Calculated properties

r2SCAN meta-GGA predicts that SnZn₃Ag₄Sr₂ (P4̄m2, No. 115) has an electric field gradient (EFG) V_zz at strontium nuclei of -1.43 ×10²¹ V/m², a quadrupole asymmetry parameter for strontium of 0.96, a magnitude of the Sr quadrupole coupling constant of 10.5 MHz, a highest nuclear quadrupole resonance frequency of strontium of 1.62 MHz, an electric field gradient (EFG) V_zz at tin nuclei of -11.4 ×10²¹ V/m² and a quadrupole asymmetry parameter for tin of 0.00. r2SCAN meta-GGA predicts that cubic magnesium peroxide has an electric field gradient (EFG) V_zz at magnesium nuclei of 0.22 ×10²¹ V/m², a quadrupole asymmetry parameter for magnesium of 0.00, a magnitude of the Mg quadrupole coupling constant of 1.04 MHz, a highest nuclear quadrupole resonance frequency of magnesium of 0.311 MHz, an electric field gradient (EFG) V_zz at oxygen nuclei of 30.2 ×10²¹ V/m² and a quadrupole asymmetry parameter for oxygen of 0.00. r2SCAN+rVV10 predicts that PaIn₂PbCl₈ (P2/m, No. 10) has an electric field gradient (EFG) V_zz at lead nuclei of -23.8 ×10²¹ V/m², a quadrupole asymmetry parameter for lead of 0.66, an electric field gradient (EFG) V_zz at indium nuclei of 7.79 ×10²¹ V/m², a quadrupole asymmetry parameter for indium of 0.25, a magnitude of the In quadrupole coupling constant of 145 MHz and a highest nuclear quadrupole resonance frequency of indium of 24.1 MHz. r2SCAN meta-GGA gives Ta₂Co₃Se₈ (Pbam, No. 55) an electric field gradient (EFG) V_zz at tantalum nuclei of -13.9 ×10²¹ V/m², a quadrupole asymmetry parameter for tantalum of 0.06, a magnitude of the Ta quadrupole coupling constant of 1064 MHz and a highest nuclear quadrupole resonance frequency of tantalum of 228 MHz. r2SCAN meta-GGA predicts that GaCaSi (I4₁md, No. 109) has an electric field gradient (EFG) V_zz at calcium nuclei of -0.17 ×10²¹ V/m², a quadrupole asymmetry parameter for calcium of 0.86, a magnitude of the Ca quadrupole coupling constant of 0.167 MHz, a highest nuclear quadrupole resonance frequency of calcium of 0.033 MHz, an electric field gradient (EFG) V_zz at gallium nuclei of 1.69 ×10²¹ V/m² and a quadrupole asymmetry parameter for gallium of 0.99. r2SCAN+rVV10 predicts that BiRbS₂ (R3̄m, No. 166) has an electric field gradient (EFG) V_zz at rubidium nuclei of -5.81 ×10²¹ V/m², a quadrupole asymmetry parameter for rubidium of 0.00, a magnitude of the Rb quadrupole coupling constant of 18.8 MHz, a highest nuclear quadrupole resonance frequency of rubidium of 9.38 MHz, an electric field gradient (EFG) V_zz at bismuth nuclei of 2.83 ×10²¹ V/m² and a quadrupole asymmetry parameter for bismuth of 0.00. r2SCAN meta-GGA gives Rh₂FeV (P4/mmm, No. 123) an electric field gradient (EFG) V_zz at vanadium nuclei of 1.04 ×10²¹ V/m², a quadrupole asymmetry parameter for vanadium of 0.00, a magnitude of the V quadrupole coupling constant of 1.31 MHz, a highest nuclear quadrupole resonance frequency of vanadium of 0.280 MHz, an electric field gradient (EFG) V_zz at iron nuclei of 0.28 ×10²¹ V/m² and a quadrupole asymmetry parameter for iron of 0.00. r2SCAN meta-GGA gives Al₅Zn₄ (I4/mmm, No. 139) an electric field gradient (EFG) V_zz at zinc nuclei of -0.41 ×10²¹ V/m², a quadrupole asymmetry parameter for zinc of 0.54, a magnitude of the Zn quadrupole coupling constant of 1.20 MHz and a highest nuclear quadrupole resonance frequency of zinc of 0.341 MHz. r2SCAN meta-GGA gives NiHfP (P6̄m2, No. 187) an electric field gradient (EFG) V_zz at hafnium nuclei of 2.27 ×10²¹ V/m², a quadrupole asymmetry parameter for hafnium of 0.00, a magnitude of the Hf quadrupole coupling constant of 185 MHz, a highest nuclear quadrupole resonance frequency of hafnium of 39.6 MHz, an electric field gradient (EFG) V_zz at nickel nuclei of -0.96 ×10²¹ V/m² and a quadrupole asymmetry parameter for nickel of 0.00. r2SCAN meta-GGA gives V₈Nb₃Hf (P3m1, No. 156) an electric field gradient (EFG) V_zz at hafnium nuclei of 6.35 ×10²¹ V/m², a quadrupole asymmetry parameter for hafnium of 0.00, a magnitude of the Hf quadrupole coupling constant of 517 MHz and a highest nuclear quadrupole resonance frequency of hafnium of 111 MHz. r2SCAN meta-GGA gives Sn₂Ru₂CaB (P4/mmm, No. 123) an electric field gradient (EFG) V_zz at calcium nuclei of -0.38 ×10²¹ V/m², a quadrupole asymmetry parameter for calcium of 0.00, a magnitude of the Ca quadrupole coupling constant of 0.373 MHz, a highest nuclear quadrupole resonance frequency of calcium of 0.080 MHz, an electric field gradient (EFG) V_zz at ruthenium nuclei of -4.37 ×10²¹ V/m² and a quadrupole asymmetry parameter for ruthenium of 0.70. r2SCAN meta-GGA predicts that Ir₃La₃Si₂ (Pnma, No. 62) has an electric field gradient (EFG) V_zz at silicon nuclei of -2.22 ×10²¹ V/m² and a quadrupole asymmetry parameter for silicon of 0.68. r2SCAN meta-GGA predicts that CdCaP₂O₇ (P1̄, No. 2) has an electric field gradient (EFG) V_zz at calcium nuclei of -2.43 ×10²¹ V/m², a quadrupole asymmetry parameter for calcium of 0.95, a magnitude of the Ca quadrupole coupling constant of 2.40 MHz, a highest nuclear quadrupole resonance frequency of calcium of 0.463 MHz, an electric field gradient (EFG) V_zz at cadmium nuclei of -4.31 ×10²¹ V/m² and a quadrupole asymmetry parameter for cadmium of 0.13. r2SCAN+U gives MnV4O12 (C2) an electric field gradient (EFG) V_zz at manganese nuclei of -3.42 ×10²¹ V/m², a quadrupole asymmetry parameter for manganese of 0.34, a magnitude of the Mn quadrupole coupling constant of 27.3 MHz and a highest nuclear quadrupole resonance frequency of manganese of 8.01 MHz. r2SCAN meta-GGA gives GaCu₆Ni (I4/mmm, No. 139) an electric field gradient (EFG) V_zz at nickel nuclei of -4.75 ×10²¹ V/m², a quadrupole asymmetry parameter for nickel of 0.00, a magnitude of the Ni quadrupole coupling constant of 18.6 MHz, a highest nuclear quadrupole resonance frequency of nickel of 9.31 MHz, an electric field gradient (EFG) V_zz at gallium nuclei of 2.18 ×10²¹ V/m² and a quadrupole asymmetry parameter for gallium of 0.00. r2SCAN meta-GGA gives Zr₂MgC (P6₃/mmc, No. 194) an electric field gradient (EFG) V_zz at magnesium nuclei of -2.22 ×10²¹ V/m², a quadrupole asymmetry parameter for magnesium of 0.00, a magnitude of the Mg quadrupole coupling constant of 10.7 MHz, a highest nuclear quadrupole resonance frequency of magnesium of 3.21 MHz, an electric field gradient (EFG) V_zz at zirconium nuclei of 5.38 ×10²¹ V/m² and a quadrupole asymmetry parameter for zirconium of 0.00. r2SCAN+rVV10 gives C₂₈H₁₈Eu₂N₄O₁₆S₂ (P1̄, No. 2) an electric field gradient (EFG) V_zz at sulfur nuclei of 2.88 ×10²¹ V/m², a quadrupole asymmetry parameter for sulfur of 0.41, a magnitude of the S quadrupole coupling constant of 4.83 MHz and a highest nuclear quadrupole resonance frequency of sulfur of 2.48 MHz. r2SCAN meta-GGA gives Co₅WSc₂B₂ (P4/mbm, No. 127) an electric field gradient (EFG) V_zz at scandium nuclei of 2.63 ×10²¹ V/m², a quadrupole asymmetry parameter for scandium of 0.26, a magnitude of the Sc quadrupole coupling constant of 14.0 MHz, a highest nuclear quadrupole resonance frequency of scandium of 2.97 MHz, an electric field gradient (EFG) V_zz at tungsten nuclei of -14.6 ×10²¹ V/m² and a quadrupole asymmetry parameter for tungsten of 0.00. r2SCAN+rVV10 predicts that FrYSiS4 (P212121) has an electric field gradient (EFG) V_zz at francium nuclei of 17.0 ×10²¹ V/m², a quadrupole asymmetry parameter for francium of 0.32, an electric field gradient (EFG) V_zz at yttrium nuclei of -3.77 ×10²¹ V/m², a quadrupole asymmetry parameter for yttrium of 0.98, an electric field gradient (EFG) V_zz at silicon nuclei of -1.10 ×10²¹ V/m² and a quadrupole asymmetry parameter for silicon of 0.61. r2SCAN meta-GGA predicts that IrSrSi (Cmce, No. 64) has an electric field gradient (EFG) V_zz at strontium nuclei of -4.43 ×10²¹ V/m², a quadrupole asymmetry parameter for strontium of 0.44, a magnitude of the Sr quadrupole coupling constant of 32.6 MHz, a highest nuclear quadrupole resonance frequency of strontium of 5.35 MHz, an electric field gradient (EFG) V_zz at silicon nuclei of -7.07 ×10²¹ V/m² and a quadrupole asymmetry parameter for silicon of 0.95. r2SCAN meta-GGA gives titanium aluminum carbide 312 MAX phase an electric field gradient (EFG) V_zz at aluminum nuclei of -4.38 ×10²¹ V/m², a quadrupole asymmetry parameter for aluminum of 0.00, a magnitude of the Al quadrupole coupling constant of 15.5 MHz, a highest nuclear quadrupole resonance frequency of aluminum of 4.66 MHz, an electric field gradient (EFG) V_zz at carbon nuclei of 0.48 ×10²¹ V/m² and a quadrupole asymmetry parameter for carbon of 0.00. r2SCAN+rVV10 predicts that CaYAgTe3 (Cmcm) has an electric field gradient (EFG) V_zz at silver nuclei of 2.74 ×10²¹ V/m², a quadrupole asymmetry parameter for silver of 0.15, an electric field gradient (EFG) V_zz at calcium nuclei of -1.21 ×10²¹ V/m², a quadrupole asymmetry parameter for calcium of 0.26, a magnitude of the Ca quadrupole coupling constant of 1.20 MHz and a highest nuclear quadrupole resonance frequency of calcium of 0.254 MHz. r2SCAN meta-GGA gives C15 CaNi2 (Fd-3m) an electric field gradient (EFG) V_zz at calcium nuclei of 0.00 ×10²¹ V/m², an electric field gradient (EFG) V_zz at nickel nuclei of -2.06 ×10²¹ V/m², a quadrupole asymmetry parameter for nickel of 0.00, a magnitude of the Ni quadrupole coupling constant of 8.08 MHz and a highest nuclear quadrupole resonance frequency of nickel of 4.04 MHz. r2SCAN+rVV10 predicts that HfGa₂BaCl₈ (P2/m, No. 10) has an electric field gradient (EFG) V_zz at barium nuclei of 9.00 ×10²¹ V/m², a quadrupole asymmetry parameter for barium of 0.19, a magnitude of the Ba quadrupole coupling constant of 51.4 MHz, a highest nuclear quadrupole resonance frequency of barium of 25.8 MHz, an electric field gradient (EFG) V_zz at gallium nuclei of 3.67 ×10²¹ V/m² and a quadrupole asymmetry parameter for gallium of 0.58. r2SCAN meta-GGA gives Al₅Pt₃Si (C2/c, No. 15) an electric field gradient (EFG) V_zz at silicon nuclei of 0.69 ×10²¹ V/m² and a quadrupole asymmetry parameter for silicon of 0.19. r2SCAN+rVV10 gives C₅H₇N₅O₂S (P2₁/c, No. 14) an electric field gradient (EFG) V_zz at sulfur nuclei of -6.42 ×10²¹ V/m², a quadrupole asymmetry parameter for sulfur of 0.56, a magnitude of the S quadrupole coupling constant of 10.8 MHz and a highest nuclear quadrupole resonance frequency of sulfur of 5.66 MHz. r2SCAN+rVV10 gives C7H13BF3N (P21/m) an electric field gradient (EFG) V_zz at boron nuclei of -0.038 ×10²¹ V/m², a quadrupole asymmetry parameter for boron of 0.18, a magnitude of the B quadrupole coupling constant of 0.037 MHz, a highest nuclear quadrupole resonance frequency of boron of 0.019 MHz, an electric field gradient (EFG) V_zz at nitrogen nuclei of -4.45 ×10²¹ V/m² and a quadrupole asymmetry parameter for nitrogen of 0.03. r2SCAN meta-GGA gives HfYGe₄ (Amm2, No. 38) an electric field gradient (EFG) V_zz at yttrium nuclei of 1.84 ×10²¹ V/m², a quadrupole asymmetry parameter for yttrium of 0.91, an electric field gradient (EFG) V_zz at hafnium nuclei of 4.20 ×10²¹ V/m², a quadrupole asymmetry parameter for hafnium of 0.03, a magnitude of the Hf quadrupole coupling constant of 342 MHz and a highest nuclear quadrupole resonance frequency of hafnium of 73.3 MHz. r2SCAN meta-GGA gives ZnGa12Al6 (R-3) an electric field gradient (EFG) V_zz at zinc nuclei of -1.83 ×10²¹ V/m², a quadrupole asymmetry parameter for zinc of 0.00, a magnitude of the Zn quadrupole coupling constant of 5.39 MHz, a highest nuclear quadrupole resonance frequency of zinc of 1.62 MHz, an electric field gradient (EFG) V_zz at aluminum nuclei of 0.92 ×10²¹ V/m² and a quadrupole asymmetry parameter for aluminum of 0.86. r2SCAN+rVV10 gives hexagonal Bi₂Ge₂Te₅ an electric field gradient (EFG) V_zz at bismuth nuclei of 2.92 ×10²¹ V/m², a quadrupole asymmetry parameter for bismuth of 0.00, a magnitude of the Bi quadrupole coupling constant of 29.8 MHz, a highest nuclear quadrupole resonance frequency of bismuth of 4.97 MHz, an electric field gradient (EFG) V_zz at germanium nuclei of 0.23 ×10²¹ V/m² and a quadrupole asymmetry parameter for germanium of 0.00. r2SCAN meta-GGA gives LaScMg2 (P4/mmm) an electric field gradient (EFG) V_zz at lanthanum nuclei of -12.2 ×10²¹ V/m², a quadrupole asymmetry parameter for lanthanum of 0.00, a magnitude of the La quadrupole coupling constant of 60.7 MHz, a highest nuclear quadrupole resonance frequency of lanthanum of 13.0 MHz, an electric field gradient (EFG) V_zz at scandium nuclei of 1.29 ×10²¹ V/m² and a quadrupole asymmetry parameter for scandium of 0.00. r2SCAN+U predicts that V₃MgO₆ (P1, No. 1) has an electric field gradient (EFG) V_zz at magnesium nuclei of 3.02 ×10²¹ V/m², a quadrupole asymmetry parameter for magnesium of 0.67, a magnitude of the Mg quadrupole coupling constant of 14.5 MHz and a highest nuclear quadrupole resonance frequency of magnesium of 4.06 MHz.